DFT results

According to r2SCAN+rVV10, cubic lithium bromide (100) on hexagonal gallium nitride (11-20) has a work of separation of 1.25 J/m², a shortest distance across of 1.99 Å and an interface dipole of -0.808 eV. At the r2SCAN+rVV10 level, tetragonal zirconia (001) on cubic germanium telluride (100) shows a work of separation of 0.518 J/m², a shortest distance across of 1.91 Å and an interface dipole of -0.398 eV. According to r2SCAN+rVV10, post-perovskite CaPtO3 (110) on cubic germanium telluride (110) has a work of separation of 1.78 J/m², a shortest distance across of 1.81 Å and an interface dipole of 0.555 eV. At the r2SCAN+rVV10 level, trigonal platinum diselenide (0001) on cubic ruthenium aluminide (110), fit 3 shows a work of separation of 1.69 J/m², a shortest distance across of 2.38 Å and a contact potential of 0.156 eV. According to r2SCAN+rVV10, a ruthenium aluminide (110) coating on lanthanum aluminate (10−10) (remark: this method failed a lab check: a work of adhesion's change between two substrates) has a work of separation of 1.25 J/m², a work of adhesion (at most twice the metal's surface energy) of 1.25 J/m² and a contact angle of 122 degrees. At the r2SCAN+rVV10 level, tetragonal Sr4As2O (101) on tetragonal magnesium fluoride (100) shows a work of separation of 0.748 J/m², a shortest distance across of 2.40 Å and an interface dipole of -1.86 eV. At the r2SCAN+rVV10 level, P21/m ZrTe3(001) on Im-3m W(100), fit 4 shows a work of separation of 2.50 J/m², a shortest distance across of 2.65 Å and a contact potential of 0.506 eV. According to r2SCAN+rVV10, C15 PrMg2 (110) on β′-NbRu (101) has a work of separation of 2.85 J/m², a shortest distance across of 2.64 Å and a contact potential of -0.904 eV. At the r2SCAN+rVV10 level, P63/mmc LaSeF(0001) on Pnma SrCaGe(001) shows a work of separation of 1.04 J/m², a shortest distance across of 2.22 Å and an interface dipole of -0.243 eV. At the r2SCAN+rVV10 level, tetragonal iron platinum (100) on rhombohedral BiAlO3 (11-20) (remark: this method failed a lab check: work of separation) shows a work of separation of 2.23 J/m². According to r2SCAN+rVV10, cubic titanium nitride (100) on rhombohedral RbTmO2 (10-14), fit 2 (remark: this method failed a lab check: work of separation) has a work of separation of 0.856 J/m². According to r2SCAN+rVV10, orthorhombic GeAsSe (001) on orthorhombic strontium carbonate (101) has a work of separation of 0.242 J/m², a shortest distance across of 3.03 Å and an interface dipole of 0.198 eV. According to r2SCAN+rVV10, monoclinic Pt6Si5 (001) on monoclinic CuAl (11-2) has a work of separation of 3.16 J/m², a shortest distance across of 2.41 Å and a contact potential of 0.798 eV. At the r2SCAN+rVV10 level, trigonal barium antimonate (10-11) on orthorhombic tantalum(V) nitride (001) shows a work of separation of 2.19 J/m², a shortest distance across of 2.00 Å and an interface dipole of 0.639 eV. According to r2SCAN+rVV10, Immm LiC(101) on Pm-3m BaSnO3(110) has a work of separation of 1.22 J/m², a shortest distance across of 1.80 Å and an interface dipole of -1.05 eV. At the r2SCAN+rVV10 level, tetragonal zirconia (100) on hexagonal gallium nitride (11-20) shows a work of separation of 1.46 J/m², a shortest distance across of 1.90 Å and an interface dipole of -1.67 eV. At the r2SCAN+rVV10 level, cubic lanthanum monosulfide (100) on bcc tungsten (110) shows a work of separation of 1.92 J/m², a shortest distance across of 2.66 Å and a contact potential of -2.95 eV. According to r2SCAN+rVV10, orthorhombic AgCu2PS4 (010) on orthorhombic YCuS2 (100) has a work of separation of 0.633 J/m², a shortest distance across of 2.27 Å and an interface dipole of -0.0536 eV. According to r2SCAN+rVV10, orthorhombic Y3TaO7 (100) on silicon carbide (110) (F-43m) has a work of separation of 1.57 J/m², a shortest distance across of 1.67 Å and an interface dipole of -2.74 eV. At the r2SCAN+rVV10 level, P63/mmc Er(0001) on R-3m Y2C(0001) shows a work of separation of 2.19 J/m², a shortest distance across of 3.80 Å and a contact potential of -0.677 eV. At the r2SCAN+rVV10 level, Im-3m Na(110) on P63/mmc Ti3Al(20-21) shows a work of separation of 1.24 J/m², a shortest distance across of 3.08 Å and a contact potential of -1.22 eV. According to r2SCAN+rVV10, perovskite Ti3AlC (100) on cubic vanadium nitride (100) has a work of separation of 4.65 J/m², a shortest distance across of 2.01 Å and a contact potential of 0.563 eV. According to r2SCAN+rVV10, bcc niobium (110) on monoclinic Hf2Te (001) has a work of separation of 2.35 J/m², a shortest distance across of 2.66 Å and a contact potential of 1.20 eV. According to r2SCAN+rVV10, rhombohedral Ge4As2Te7 (0001) on hexagonal molybdenum diselenide (0001) has a work of separation of 0.281 J/m², a shortest distance across of 3.62 Å and an interface dipole of -0.0548 eV.